Calculated properties

Al6Ir5Pt (Cmmm, no. 65) | r²SCAN | mean atomic volume: 13.6 Å3/atom